First-principles data

When Co2La10Cs2I17 (C2/m) is calculated with HSE06, the calculated band gap is 0.39 eV.
We ran HSE06 on BaGd2O4 (Fd-3m) and found that its calculated band gap is 4.50 eV.
We ran HSE06 on Cr3BaCsF12 (C2/c) and found that its calculated band gap is 5.00 eV.
We ran HSE06 on RhBi (Pnma) and found that its calculated band gap is 0.00 eV. As measured, RhBi (B8_1, P63/mmc) has a band gap of 0 eV (a metal, no gap).
We ran r²SCAN on Ga3Ir4Co (I4/mmm) and found that its calculated band gap is 0.00 eV.
When C10H10AgBF4N4S (P21212) is calculated with HSE06, the calculated band gap is 3.97 eV.
We ran r²SCAN on HgMnGa4S8 (P-4) and found that its calculated band gap is 2.14 eV.
When Co6Mn5As (Immm) is calculated with r²SCAN, the calculated band gap is 0.00 eV.
We ran HSE06 on chenite (Pb4CuS2O14H6) and found that its calculated band gap is 4.35 eV.
We ran HSE06 on CeThO4 (P4/mmm) and found that its calculated band gap is 3.25 eV.
We ran HSE06 on Eu2ThH8 (Immm) and found that its calculated band gap is 0.93 eV.
When C6H9BrN4O (P-1) is calculated with HSE06, the calculated band gap is 4.36 eV.